Within DFT-r2SCAN, BaGa2H2 (space group P-3m1) (-3% uniaxial strain along [0001]) is found to have an average DOS within approximately ±0.2 eV of the Fermi level of 0.032 states/eV per atom, an E_strain of 3.026 meV atom⁻¹ and a σ (uniaxial, tension positive) of -1.786 GPa.

Within DFT-r2SCAN, Mn2AuAl (space group Pmmm) (+0.75% biaxial strain in the (001) plane) is found to have an average DOS within approximately ±0.2 eV of the Fermi level of 0.609 states/eV per atom, a mean carrier speed at the Fermi energy of 3.910 10⁵ m/s, a degree of spin polarisation around E_F of -46.59 % and a highest spin moment of any atom of 3.578 μB.

Ti2Ta2Ru5Ni (space group P4mm) (on the lattice of Ti2Ta2Co5Ni) was studied in DFT-PBEsol, where its average DOS within approximately ±0.2 eV of the Fermi level equals 0.701 states/eV per atom.

Within DFT-PBE, Nb3TaCN3 (space group Pmm2) (on the lattice of Nb3VCN3) is found to have an average DOS within approximately ±0.2 eV of the Fermi level of 0.455 states/eV per atom.

GeScSbTe4 (space group R3m) (-0.8% biaxial strain in the (0001) plane) was studied in DFT (LDA) (remark: doubtful), where its average DOS within approximately ±0.2 eV of the Fermi level equals 0.102 states/eV per atom.

Within DFT-PBEsol, NiCoPt2 (space group Cmmm) (+2% biaxial strain in the (010) plane, other dimensions held) is found to have an average DOS within approximately ±0.2 eV of the Fermi level of 1.307 states/eV per atom, a mean carrier speed at the Fermi energy of 2.880 10⁵ m/s, a degree of spin polarisation around E_F of -62.59 %, a highest spin moment of any atom of 1.934 μB, an E_strain of 17.19 meV atom⁻¹ and a mean in-plane normal stress in the tension-positive convention of 10.22 GPa.

A freestanding sheet of TiSeTe (on the lattice of HfSeTe) was studied in PW91 (remark: doubtful), where its average DOS within approximately ±0.2 eV of the Fermi level equals 0.250 states/eV per atom.

mitrofanovite Pt3Te4 (space group R-3m) (+1.6% biaxial strain in the (0001) plane) was studied in PBE+D3(BJ), where its average DOS within approximately ±0.2 eV of the Fermi level equals 0.343 states/eV per atom, its E_strain equals 6.363 meV atom⁻¹ and its mean in-plane normal stress in the tension-positive convention equals 2.735 GPa.